Calculated properties

L10 PdAu (P4/mmm)
functional: r²SCAN
remark: doubtful
near-Fermi-level density of states (DOS, window half-width ≈ 0.4 eV): 0.627 states/eV per atom

HfSTe (P3m1), sheet, 5 layers
functional: r²SCAN+rVV10+SOC
near-Fermi-level density of states (DOS, window half-width ≈ 0.2 eV): 0.159 states/eV per atom

silicon (Si), (001) face, 5.5 Å film, hydrogen-capped
functional: HSE06@PBE
CBM depth below vacuum: 3.07 eV

trigonal Al₃GaAs₄ (11-20) (P-3m1, No. 164), 3.7 Å film
functional: GGA-PBEsol
surface energy σ: 0.36 J m⁻²

rhombohedral InBNAs (R3m, No. 160)
functional: GGA-PBE
computed band-gap energy: 0.00 eV

potassium chloride (KCl), (110) face, 6.6 Å film
functional: rSCAN
computed smallest valence-to-conduction band gap at the same k-point: 4.857 eV
measured: bulk KCl (Fm-3m): band gap 8.7 eV (single crystal, direct)

cubic Co₂Hf (Fd-3m, No. 227), neutral vacant Hf site (VHf), 24-atom cell, Hf-rich
functional: PET-OMat-S (machine-learned potential)
formation energy E_f: 2.02 eV

NbPS (Immm), neutral S-on-P antisite, 30-atom cell, from the pure elements
functional: PET-OMAD-S (machine-learned potential)
formation energy E_f: 0.19 eV